Formula	Symmetry	Functional	Remark	Result
orthorhombic Ga$_2$AlP$_2$As	#44	r²SCAN	-	V/N 21.1 Å³/atom
orthorhombic Sr$_2$GaSn	#38	SevenNet-l3i5 (machine-learned potential)	-	lowest optical phonon frequency at Γ (imaginary shown as negative) 60.62 cm^-1
tetragonal Fe$_6$ZnSi	#123	PET-OMat-S (machine-learned potential)	doubtful: it relaxed to a cell whose proportions differ from the given one's by over 8%	V/N 11.4 Å³/atom
pyrochlore cadmium pyrotantalate	-	HSE06+BSE	-	n$_{BSE}$(589 nm) 2.338
orthorhombic KO$_2$Cl	#63	r²SCAN	-	E$_f$ -0.77 eV per atom
tetragonal BeCdSn$_2$Bi$_4$	#82	HSE06	-	E$_f$ 0.11 eV per atom
cubic MgTiCuZn	#216	PBEsol	-	E$_f$ -0.11 eV per atom
trigonal BAl$_3$SbAs$_3$	#156	PET-OMAD-S (machine-learned potential)	-	bulk modulus 69 GPa